Calculated properties

* Ga2O7Si2 (C2/c): G0W0 from r2SCAN, before the exciton theoretical G0W0 band gap without excitonic effects 7.30 eV